First-principles data

According to r²SCAN, a (10$\bar{1}$0) slab of AuPt$_{2}$Y$_{3}$Zn$_{3}$ (No. 189) (slab thickness = 12.6 Å) has a theoretical band gap of 0.00 eV.
At the r2SCAN+rVV10 level, the (10-10) surface of Ti3Cu4Ge2 (P-62m) (10.6 Å film) shows a density of states within about 0.2 eV of the Fermi level of 0.610 states/eV per atom.
According to r2SCAN+D3(BJ), InAl2NAs2 (Cm) has a formation energy of -0.53 eV per atom.
According to r²SCAN, Zn$_\text{Ge}$ in Ge$_{2}$N$_{2}$O (No. 8) (sublattice concentration 1/12) has a substitution energy of 4.12 eV.
At the DD-r2SCANH level, AsRh$_{2}$SbZr$_{2}$ (No. 115) shows a theoretical band gap of 1.49 eV.
At the SevenNet-0 (machine-learned potential) level, Ba3ScTi2O9 (P-3m1) shows a formation energy of -3.06 eV per atom.
According to r²SCAN, P$_\text{O}$ (site 1 of 3) in alumina (No. 14) (4.17% P doping) has a net spin moment of the cell of 1 μB and a largest spin moment on one atom of 0.418 μB.
At the PBEsol level, V$_\text{O}^{×}$ (next to 2 Ca and 2 Sn) in calcium stannate (No. 14) (40-atom supercell) shows a mean outward shift of the defect site's first shell of neighbours of 0.002 Å and a largest shift of a host atom of 0.193 Å.
At the HSE06 level, a neutral Zn interstitial in Zn8SeTe7 (Cm) (32-atom cell) shows a theoretical widest gap near the Fermi level of 0.482 eV and a theoretical gap between filled and empty levels of 0.294 eV.
According to HSE06, Au$_{11}$BaZn (No. 12) has a formation energy of -0.24 eV per atom.
According to PBEsol, the (11-20) surface of NaTbS2 (R-3m) (7.9 Å film) has a mean distance to the nearest neighbour of 2.653 Å, a distance between the film's outermost nuclei of 5.978 Å and a shortest distance between two atoms of 2.585 Å.
At the optB88-vdW level, C$_\text{Si}$ in copper zinc silicon sulfide (No. 31) (sublattice concentration 1/4) shows a theoretical widest gap near the Fermi level of 1.136 eV and a theoretical gap between filled and empty levels of 1.136 eV. When undoped Cu2ZnSiS4 (orthorhombic, wurtzite-derived, Pmn21) is measured, the band gap is 3.04 eV.
At the HSE06+D3 level, a sheet of ZrTiS4 (P2/m) (2 layers) shows a theoretical smallest direct gap of 1.242 eV and a hole mass (harmonic mean over directions) of 0.227 m_e.
According to PET-OMat-S (machine-learned potential), RbZnP (P63/mmc) has a volume of 27.0 Å³ per atom.
According to r2SCAN+D3(BJ), V$_\text{I}^{×}$ in H$_{6}$CdI$_{2}$C$_{2}$N$_{2}$O$_{2}$ (No. 2) (30-atom cell, μ$_{i}$ = μ$_{i}$(pure element)) (remark: doubtful: the cell isn't fully relaxed) has a formation energy of 3.11 eV.
According to LDA, BrC$_{19}$Si$_{20}$ (No. 156) (remark: doubtful) has a largest spin moment on one atom of 0.000 μB.
According to r²SCAN, Nb5Sn (Cmmm) has a density of states within about 0.2 eV of the Fermi level of 0.799 states/eV per atom.
According to r²SCAN, a (100) slab of CoInNiSb (No. 4) (slab thickness = 19.4 Å) has a theoretical band gap of 0.00 eV.
At the PBEsol level, a (100) slab of Zn$_{3}$Zr$_{2}$ (No. 43) (slab thickness = 4.6 Å) shows a surface energy of 1.68 J/m².
At the MS-PBEl level, a nanosheet of Hf$_{2}$S$_{5}$TaTe (No. 8) (number of layers: 1) shows a density of states within about 0.2 eV of the Fermi level of 0.348 states/eV per atom.
At the LDA level, Mg substituting for Hf in 1T-HfTe2 (P-3m1) (25% Mg) shows a density of states within about 0.4 eV of the Fermi level of 0.476 states/eV per atom.
At the PBEsol level, Fe3CoB2 (Fmm2) shows a volume of 8.6 Å³ per atom.
At the rVV10 level, Hf$_{2}$Se$_{3}$Te$_{3}$ (No. 6) (remark: doubtful) shows a density of states within about 0.4 eV of the Fermi level of 0.253 states/eV per atom.
According to r²SCAN, Pt substituting for Pd (4-fold site) in La2Pd3AgP4 (C222) (1 in 9) has a substitution energy of 0.08 eV.
At the r2SCAN+SOC level, C$_{4}$Mo$_{2}$NbTi (No. 12) shows a density of states within about 0.2 eV of the Fermi level of 0.252 states/eV per atom.
At the rVV10 level, V$_\text{Se}^{×}$ (site 2 of 2) in Mo$_{4}$SSe$_{2}$Te$_{5}$ (No. 156) (36-atom supercell) (remark: doubtful) shows a net spin moment of the cell of 0.130 μB and a largest spin moment on one atom of 0.031 μB.
At the HSE06 level, the (10-10) surface of TiPdAl (P63/mmc) (15.4 Å film) shows a density of states within about 0.2 eV of the Fermi level of 0.596 states/eV per atom.
According to r²SCAN, the (001) surface of VOF (P41212) (12.1 Å film) has a theoretical band gap of 0.26 eV.
At the HSE06 level, BaILaO$_{2}$ (No. 107) shows a theoretical band gap of 4.66 eV.
At the PBEsol level, Cu$_\text{Co}$ in CoNiSi$_{4}$ (No. 59) (sublattice concentration 1/4) shows a density of states within about 0.4 eV of the Fermi level of 0.213 states/eV per atom.
According to r²SCAN, Ag$_\text{Cu}^{×}$ (14-fold site) in Ag$_{2}$Al$_{8}$Cu$_{3}$ (No. 65) (26-atom supercell) has a density of states within about 0.4 eV of the Fermi level of 0.237 states/eV per atom.
At the PBEsol level, a (110) slab of NbRu$_{3}$Ta$_{2}$ (No. 123) (slab thickness = 8.6 Å) shows a surface energy of 2.53 J/m².